hcp Pb (P63/mmc), (0001) surface, 14.6 Å film
functional: GGA-PBE
density of states within about 0.2 eV of the Fermi level: 0.693 states/eV per atom

MnNb2, (0001) film, ~11 Å thick ({111} of the parent cubic lattice)
functional: GGA-PBEsol
density of states within about 0.2 eV of the Fermi level: 1.030 states/eV per atom